| Crystal | System | Method | Remark | log10 of the equilibrium site occupancy (fraction of sites) by the intact molecule at 250 °C, neglecting reactions |
|---|---|---|---|---|
| non-crystalline SiO<sub>2</sub> with 4.1 surface OH groups per square nanometer | Mo(C6H6)2 adsorbed on a full inhibitor layer of (dimethylamino)trimethylsilane (bound by SiMe3(NMe2) + H* → SiC3H9* + C2H7N; 2.8 per nm²), 1.45 nm² cell, gas at 10 Pa | transition-state theory on optB88-vdW//r²SCAN+rVV10 | not checked against measurements; a structure isn't fully relaxed; one patch of a glass that a learned potential made; the slab has a lower form; with estimated vibrations | -5.5 |